Computed values

crystal, symmetry, system, functional, remark, result
CdCu2SSnTe3, "Cm, No. 8", "H in an interstitial position, in the growth that favours it most", r²SCAN+rVV10 with HSE06 band edges, further charges may be stable, energy of defect formation with the Fermi level at the gap centre 1.52 eV
Mg3ZnS4, P-43m, interstitial Mg, r²SCAN with HSE06 band edges, further charges may be stable, "ZPL position for hole capture by a center of charge 0 3.28 eV; relaxation energy E_rel (hole capture, initial charge 0) 1.23 eV; mean energy of the phonons coupled to hole capture by a centre of charge 0 25 meV; lower bound on the electron–phonon coupling strength (Huang–Rhys S) for hole capture at defect charge 0 49.1; classical barrier for nonradiative hole capture in charge state 0 0.86 eV; PL peak position for radiative hole capture by the 0 charge state 2.06 eV"
α-quartz silicon(IV) oxide, -, Hf-on-Si substitution complexed with a C-on-O substitution, hybrid DFT (HSE06), C_O–Hf_Si(-1) has rearranged away from the named sites, association energy for C_O^{1-} + Hf_Si^{0} → (C_O–Hf_Si)^{1-} (isolated defects minus complex) 0.55 eV
La2MgPt4Si3, P-4m2, "(001) surface, ending in half a plane of Pt over MgSi", DFT (r2SCAN), -, electron work function 3.90 eV
F2OPt, "Pca21, No. 29", "Ni-on-Pt substitution, in equilibrium with the phases into which the crystal would decompose", r²SCAN+rVV10 with HSE06 band edges, further charges may be stable, formation energy in the 0 charge state with the Fermi level at the valence band maximum 3.28 eV; formation energy in the -1 charge state with the Fermi level at the valence band maximum 4.36 eV; formation energy in the -2 charge state with the Fermi level at the valence band maximum 6.57 eV
Sr3WO6, R-3, interstitial H, r²SCAN with HSE06 band edges, -, (1+/0) CTL above the VBM 3.63 eV; (1+/0) CTL below the CBM 1.10 eV; (0/1-) CTL above the VBM 3.76 eV; (0/1-) CTL below the CBM 0.98 eV
AgMo6Te6 (silver molybdenum telluride), "C2/m, No. 12", "(001) face, Ag termination above Te", r²SCAN+rVV10, -, electron work function 3.91 eV
VCoP (vanadium cobalt phosphide), "Pnma, No. 62", "(210) face, P termination above V", DFT (r2SCAN), -, electron work function 4.51 eV
SrBi2O4 (strontium bismuth oxide), "C2/m, No. 12", "H in an interstitial position, in the growth that favours it most", r²SCAN+rVV10 with HSE06 band edges, -, energy of defect formation with the Fermi level at the gap centre -0.10 eV
BaAu2P4 (barium gold phosphide), "Fddd, No. 70", "N-on-P substitution, in the growth that favours it most", r²SCAN with HSE06 band edges, -, energy of defect formation with the Fermi level at the gap centre 1.60 eV
Ga4SnS7 (gallium tin sulfide), "Pc, No. 7", "Ga-on-Sn antisite defect, in the growth that favours it most", r²SCAN with HSE06 band edges, further charges may be stable, energy of defect formation with the Fermi level at the gap centre 0.98 eV
Co(C4H6N8)(N3)2, "P-1, No. 2", "(001) face, N termination above H, from the bulk band edges", r²SCAN+rVV10, -, electron affinity (EA) 4.33 eV
AgFeO8S2, "C2/m, No. 12", "(001) face, half a plane of Ag termination above O", r²SCAN+U, -, γ_surf 0.35 J/m²
BaO11P2Ta2, "R-3m, No. 166", "(0001) face, half a plane of Ba termination above O", DFT (r2SCAN), -, γ_surf 0.60 J/m²
dilead trioxide, "R-3, No. 148", "Cl-on-O substitution, in equilibrium with the phases into which the crystal would decompose", r²SCAN+rVV10 with HSE06 band edges, further charges may be stable, formation energy in the +1 charge state with the Fermi level at the valence band maximum 0.33 eV; formation energy in the -1 charge state with the Fermi level at the valence band maximum 3.44 eV
MgCd2ZnSe4, I-4, Li on Mg's site, r²SCAN+rVV10 with HSE06 band edges, further charges may be stable, (1+/1-) CTL above the VBM 0.18 eV; (1+/1-) CTL below the CBM 2.04 eV
ordered HgTe0.75S0.25, "P-4m2, No. 115", "(100) face, Hg2TeS termination above Hg2Te2 and, on the other side, Hg2Te2 termination above Hg2TeS", r²SCAN+rVV10, -, "averaged surface energy E_surf 0.26 J/m²; average of the principal surface stresses (mean of both faces, tension positive) 0.3 N/m"
zinc-blende GaP, F-43m, Mg on Ga's site next to Te on P's site, DFT (r2SCAN), -, association energy for Mg_Ga^{1-} + Te_P^{1+} → (Mg_Ga–Te_P)^{0} (isolated defects minus complex) 0.48 eV
Mg6VO8 (magnesium vanadium oxide), "Fm-3m, No. 225", -, r²SCAN+U, -, E_above_hull 25 meV atom⁻¹; density 3.64 g/cc
PrFeGe3 (praseodymium iron germanide), "I4mm, No. 107", "(101) face, Pr termination above Ge and, on the other side, Ge termination above Ge and Fe", DFT (r2SCAN), -, "averaged surface energy E_surf 1.14 J/m²; average of the principal surface stresses (mean of both faces, tension positive) 1.1 N/m"
monoclinic germanium monophosphide, -, "N-on-P substitution, site 4i at 0.34 0 0.32, in the growth that favours it most", r²SCAN+rVV10 with HSE06 band edges, -, energy of defect formation with the Fermi level at the gap centre 1.62 eV
Ag2GeHgSe2Te2, "C2, No. 5", "(100) face, Ag termination above Te", r²SCAN+rVV10, -, mean in-plane tensile surface stress 0.3 N/m
Ti3Rh2Pt intermetallic, "Cmmm, No. 65", "(131) face, Ti3Rh2Pt termination above Ti3Rh2Pt", DFT (r2SCAN), -, γ_surf 1.78 J/m²
ZnRhF5 (zinc rhodium fluoride), "C2/c, No. 15", In-on-Zn substitution, r²SCAN with HSE06 band edges, further charges may be stable, (1+/0) CTL above the VBM 2.00 eV; (1+/0) CTL below the CBM 1.23 eV
As7Ga8N, "F-43m, No. 216", "(110) face, Ga termination above Ga2As4 and, on the other side, Ga4As3N termination above Ga", DFT (r2SCAN), -, "averaged surface energy E_surf 0.58 J/m²; average of the principal surface stresses (mean of both faces, tension positive) 0.7 N/m"
orthorhombic CaGe2O5, -, "(010) face, half a plane of Ge2O2 termination above O, from the bulk band edges", hybrid DFT (HSE06), -, valence band maximum below the vacuum level 9.19 eV
monoclinic hafnium(IV) oxide, -, Sn-on-Hf substitution complexed with a C-on-O substitution, DFT (r2SCAN), -, "lowest calculated energy vs. the NN pair (charge -2, separation 3.84 Å) 0.86 eV; lowest calculated energy vs. the NN pair (charge -2, separation 4.02 Å) 0.91 eV; lowest calculated energy vs. the NN pair (charge -2, separation 4.24 Å) 0.79 eV; lowest calculated energy vs. the NN pair (charge -2, separation 4.36 Å) 0.83 eV; lowest calculated energy vs. the NN pair (charge -2, separation 4.45 Å) 0.87 eV; lowest calculated energy vs. the NN pair (charge -2, separation 4.49 Å) 0.86 eV"
rutile (titanium(IV) oxide), -, Mg-on-Ti substitution complexed with a Mg-on-Ti substitution, DFT (r2SCAN), sensitive to the host's soft mode; Mg_Ti–Mg_Ti(-4) may not be converged, association energy for Mg_Ti^{2-} + Mg_Ti^{2-} → (Mg_Ti–Mg_Ti)^{4-} (isolated defects minus complex) -0.11 eV
β-gallium sesquioxide, "C2/m, No. 12", H in an interstitial position complexed with a Li-on-Ga substitution, PBE0, -, association energy for Li_Ga^{0} + H_i^{1+} → (Li_Ga–H_i)^{1+} (isolated defects minus complex) 0.84 eV; association energy for Li_Ga^{1-} + H_i^{1+} → (Li_Ga–H_i)^{0} (isolated defects minus complex) 1.14 eV; association energy for Li_Ga^{2-} + H_i^{1+} → (Li_Ga–H_i)^{1-} (isolated defects minus complex) 1.42 eV
Pb2Ti4O9F2, C2/m, "(010) surface, ending in Pb2Ti4O9F2 over Pb2Ti4O9F2, from the bulk band edges", hybrid DFT (HSE06), -, valence band maximum below the vacuum level 6.78 eV
ordered CoGa0.25Al0.75, "Pmmm, No. 47", "(010) face, Co2GaAl termination above Co2Al2", DFT (r2SCAN), -, electron work function 4.98 eV
PbSe, Cmcm, "(131) surface, ending in PbSe over PbSe", r²SCAN+rVV10, -, mean in-plane tensile surface stress 0.3 N/m